orthorhombic Mo4Nb3Ti in Pmmm by vdW-DF-cx (remark: doubtful: it includes the strain energy of another functional's geometry) => heat of formation -0.11 eV/atom
Ba4ZnIn2 in I4/mmm, Ga substituting for In, 1 in 8 by SevenNet-l3i5 (machine-learned potential) => energy of substitution 0.29 eV
In2STe, point defect Se_S in a sheet, substituted fraction x = 1/9 by HSE12 => computed largest gap near E_F 1.975 eV, computed occupied-unoccupied gap 1.975 eV
orthorhombic AgSSb in Pnma, point defect O_S, substituted fraction x = 1/8 by r2SCAN => lattice parameter along the a axis 12.33 angstrom, lattice parameter b 4.202 angstrom, c 6.095 angstrom, ⟨d⟩ from the doped site to its 4 NNs 2.265 angstrom, change in cell volume per atom -3.089 %
triclinic Cd2O7P2 in P-1, point defect Va_P× (site 2 of 2), 44-atom cell, chemical potentials of the pure elements by PBEsol (remark: doubtful: the cell isn't fully relaxed) => E_form 11.31 eV
monoclinic Br5SbSr4 in C2/m by r²SCAN+SOC (remark: doubtful: it includes the strain energy of another functional's geometry) => heat of formation -2.23 eV/atom
Sc4ZrPd5 in P4/mmm, (110) surface, 9.1 Å film by r2SCAN => mean nearest-neighbour distance 2.744 angstrom, separation of the film's two opposite outermost atomic planes 7.078 angstrom, shortest nearest-neighbor distance 2.667 angstrom
hexagonal HfInZr6 in P-6m2, point defect Ne_i×, periodic cell with 24 atoms by r2SCAN => N(E) within ~0.4 eV of E_F 0.866 states/eV per atom
beta-Cr2N, (10-10)-oriented surface, slab thickness = 8.2 Å by PBEsol => electron work function 4.42 eV; vs observed: Cr2N (P-31m): work function 3.45 eV (film, ion-plasma coating, glow-discharge cleaned, contact potential difference)
tetragonal Ag4Al in I4/m by MACE-MPA-0 (machine-learned potential) => volume 17.3 Å^3/atom
monoclinic AlInTe3 in P2_1/c, (010)-oriented surface, slab thickness = 12.2 Å by PBEsol => computed minimum direct band gap 0.768 eV
SrAu2P in I-4m2, (100) surface, 8.7 Å film by PBEsol => mean nearest-neighbour distance 2.541 angstrom, separation of the film's two opposite outermost atomic planes 6.594 angstrom, shortest nearest-neighbor distance 2.366 angstrom
orthorhombic Pt2Si2TiZr in Pmc2_1, point defect Zn_Pt (next to 2 Pt, 4 Si, 4 Ti and 2 Zr), substituted fraction x = 1/8 by LDA (remark: doubtful: it includes the strain energy of another functional's geometry) => energy of substitution 2.00 eV
V3GeO8 in Immm by r2SCAN => net spin moment 0.25 μ_B/atom
orthorhombic CGeSi2 in Pmc2_1, point defect Va_Si× (site 4 of 4), 32-atom cell, chemical potentials of the pure elements by r²SCAN+SOC (remark: doubtful: it includes the strain energy of another functional's geometry) => E_form 1.93 eV
In2PAs in P3m1, neutral In-on-As antisite, 36-atom cell, from the pure elements by WC (remark: doubtful: it includes the strain energy of another functional's geometry) => E_form 0.16 eV
trigonal La2PdPt3Sn2 in P3m1, point defect Va_Pd×, 32-atom cell, chemical potentials of the pure elements by MACE-MPA-0 (machine-learned potential) => E_form 1.04 eV
orthorhombic HfNiRuZn in Pmmm by HSE06 => heat of formation -0.52 eV/atom
rhombohedral BiSn2Zn in R3m by PBEsol => volume 26.4 Å^3/atom
β-Al2O5Ti, point defect Cd_Al, substituted fraction x = 1/12 by r²SCAN+D3(BJ) => energy of substitution 8.01 eV
Bi4SnSiO10 in Cm by HSE06 (remark: doubtful: it includes the strain energy of another functional's geometry) => mixing enthalpy with respect to Cmc21 Bi2SiO5 and Cmc21 Bi2SnO5 3.669 meV atom⁻¹
orthorhombic Br3Cl3Cs2KMo in Fmm2 by HSE06 (remark: doubtful) => hole effective mass (harmonic mean over directions) 3.095 mₑ
trigonal Al4CuNi in P-3m1 by r2SCAN => computed energy gap 0.00 eV
beta-O5V2 in P2_1/m, point defect Br_O (site 5 of 5), substituted fraction x = 1/20 by r²SCAN+D3(BJ) => lattice parameter along the a axis 6.391 angstrom, lattice parameter b 3.744 angstrom, c 7.403 angstrom, ⟨d⟩ from the doped site to its 2 NNs 2.287 angstrom, change in cell volume per atom 12.74 %